When GaAl$_2$B$_2$N$_5$ (Cm) is calculated with DFT (LDA) (remark: doubtful), the directionally averaged hole effective mass (harmonic mean) is 0.828 mₑ.